Computed values

We ran DFT-r2SCAN on Ti$_3$CSb [No. 63] and found that its absorption of a small sphere in water (400 to 700 nm) is 15 μm²/μm³ and its absorption of a small sphere in water (700 to 1350 nm) is 5.9 μm²/μm³.
We ran DFT-r2SCAN on Ti6ZnBi [Pm-3] and found that its sizes of spin moments (with spin-orbit coupling, Ti) is 0.51 μB.
We ran DFT-r2SCAN on V4MoRu3 [Pmmm] and found that its states at the Fermi level is 0.90 per eV per atom.
We ran DFT-r2SCAN on Ca$_3$Ag$_4$Sn$_7$ [No. 12] and found that its states at the Fermi level is 0.32 per eV per atom.
When Ru2MoGa [P4/mmm] is calculated with DFT-r2SCAN, the plasma frequency is 5.76 eV, the rms Fermi velocity is 5.61 ×10⁵ m/s, the resistivity times mean free path is 8.85 ×10⁻¹⁶ Ω m², the lowest plasma frequency is 2.57 eV, the highest plasma frequency is 6.81 eV and the resistivity times mean free path along best axis is 6.29 ×10⁻¹⁶ Ω m².
We ran r2SCAN+rVV10 on Na3Sc3USe8 [R-3m] and found that its mean electron mass is 7.20 electron masses.
When Rb2CeI4Br2 [C2/m] is calculated with r2SCAN+rVV10, the mean Bader basin volume (Rb) is 31.1 Å³, the mean Bader basin volume (Ce) is 19.6 Å³, the mean Bader basin volume (I) is 51.3 Å³ and the mean Bader basin volume (Br) is 40.3 Å³.
We ran r2SCAN + SOC on TlTiVO$_6$ [No. 102] and found that its valence spin splitting is 0.00 meV and its conduction spin splitting is 0.00 meV.
When Ce$_2$Rh$_3$Ge$_5$ [No. 72] is calculated with DFT-r2SCAN, the volume is 18.4 Å³ per atom.
When Y4GaAsS2 [P2/m] is calculated with DFT-r2SCAN, the unscreened plasma energy of free electrons is 2.60 eV, the least unscreened plasma energy over polarisations is 2.49 eV, the lowest plasmon is 16.35 eV, the sunlight absorbed by an opaque piece is 58 %, the daylight through a 10 nm film is 46 % and the width of hyperbolic range is 0.00 eV.
When Na15Pb4 [I-43d] is calculated with DFT-r2SCAN, the plasma frequency is 1.01 eV, the rms Fermi velocity is 1.60 ×10⁵ m/s, the resistivity times mean free path is 86.1 ×10⁻¹⁶ Ω m² and the spin polarisation of current is -74 %.
When K$_4$LaY$_3$Te$_8$ [No. 166] is calculated with r2SCAN+rVV10, the mean Bader charge (K) is 0.79 e, the mean Bader charge (La) is 1.75 e, the mean Bader charge (Y) is 1.89 e and the mean Bader charge (Te) is -1.32 e.
When perovskite YTiO$_3$ [No. 62] is calculated with r2SCAN+U, the electron mass (along c) is 2.0 m_e, the electron mass (along a) is 3.6 m_e and the electron mass (along b) is 4.9 m_e.
When Pt$_5$Zn$_2$Ge [No. 55] is calculated with DFT-r2SCAN, the permittivity at 633 nm (ε1) is -12 and the permittivity at 633 nm (ε2) is 26.
When Pd$_2$Pt$_3$Zn [No. 70] is calculated with DFT-r2SCAN, the mean Bader charge (Pd) is -0.02 e, the mean Bader charge (Pt) is -0.23 e and the mean Bader charge (Zn) is 0.71 e.
When Sc$_6$Zr$_2$Ag [No. 189] is calculated with DFT-r2SCAN, the log moment slope with log volume is 3.60 and the hydrostatic bulk modulus is 67.7 GPa.
When TlCoInCl6 [C2] is calculated with DFT-HSE06, the theoretical least direct gap is 3.78 eV and the theoretical band gap with spin-orbit coupling is 3.74 eV.
We ran r2SCAN+rVV10 on C$_{12}$H$_{12}$CuN$_{10}$O$_6$ [No. 2] and found that its electron density of states mass is 13 m_e, its effective density of conduction states at 300 K is 1.1e+21 per cm³, its distance to the next conduction band of its spin is 1.60 eV, its distance to the conduction bottom of the other spin is 1.61 eV, its hole mass is 19 m_e and its hole density of states mass is 14 m_e.
We ran r2SCAN+U on AgNi$_2$RuO$_6$ [No. 146] and found that its hole mass (in the ab plane) is 1.9 m_e and its hole mass (along c) is 1.5 m_e.
We ran r2SCAN+rVV10 on La$_6$YTe$_8$ [No. 225] and found that its unscreened plasma energy of free electrons is 3.37 eV, its lowest plasmon is 10.50 eV, its sunlight absorbed by an opaque piece is 63 %, its daylight through a 10 nm film is 78 % and its mean interband ε2 from 800 to 2500 nm is 3.7.
We ran r2SCAN+U on NbVO$_4$ [No. 12] and found that its mean Bader basin volume (Nb) is 9.6 Å³, its mean Bader basin volume (V) is 8.0 Å³ and its mean Bader basin volume (O) is 14.5 Å³.
We ran r2SCAN+rVV10 on C$_9$H$_8$N$_2$O$_7$ [No. 43] and found that its electrons per atom (filled shells, C 2p) is 2.3, its band centre from the valence band top (filled shells, C 2p) is -4.91 eV, its electrons per atom (filled shells, H 1s) is 0.7, its band centre from the valence band top (filled shells, H 1s) is -4.62 eV, its electrons per atom (filled shells, O 2p) is 4.4 and its band centre from the valence band top (filled shells, O 2p) is -3.63 eV.
We ran DFT-r2SCAN on Mg$_3$Rh$_2$Pd [No. 65] and found that its colour CIELAB (L*) is 82, its colour CIELAB (a*) is -1, its colour CIELAB (b*) is 5 and its colour CIELAB (C*) is 5.
We ran DFT-r2SCAN on Pd$_2$AsTe [No. 187] and found that its absorption of a small sphere in water (400 to 700 nm) is 24 μm²/μm³ and its absorption of a small sphere in water (700 to 1350 nm) is 3.3 μm²/μm³.
We ran DFT-r2SCAN on LaNi2Ge2 [I4/mmm] and found that its interband ε2 (0.5 eV) is 45, its interband ε2 (0.75 eV) is 23, its interband ε2 (1 eV) is 14, its interband ε2 (1.25 eV) is 11, its interband ε2 (1.5 eV) is 9.2 and its interband ε2 (2 eV) is 12.
We ran DFT-r2SCAN on PdAu$_3$Zn$_8$ [No. 1] and found that its states at Fermi level with spin-orbit coupling is 0.26 per eV per atom.
When NaCrBr$_4$ [No. 12] is calculated with r2SCAN+U+rVV10, the energy of formation is -1.21 eV per atom.
We ran r2SCAN+rVV10 on C$_{11}$H$_{18}$N$_4$O$_2$S$_2$ [No. 2] and found that its electron density of states mass is 11 m_e, its effective density of conduction states at 300 K is 9.7e+20 per cm³, its distance to the next conduction band is 0.16 eV, its hole mass is 5.3 m_e, its hole density of states mass is 5.3 m_e and its effective density of valence states at 300 K is 3e+20 per cm³.
We ran DFT-r2SCAN on Hf$_3$CoN [No. 63] and found that its nearest neighbours (Hf–N) is 2.26 Å and its nearest neighbours (Hf–Co) is 2.60 Å.
We ran DFT-r2SCAN on MgPd$_{14}$Sb [No. 123] and found that its states at the Fermi level is 1.04 per eV per atom.
When GaHfMoO$_6$ [No. 102] is calculated with r2SCAN+U, the hole mass (in the ab plane) is 6.3 m_e and the hole mass (along c) is 5.5 m_e.
When Cu$_2$MnSbS$_4$ [No. 121] is calculated with DFT-r2SCAN, the shear modulus is 6.1 GPa, the Young's modulus is 17.8 GPa, the Poisson ratio is 0.46, the density is 4.32 g/cm³, the hydrostatic bulk modulus is 66.1 GPa and the universal anisotropy index is 4.6.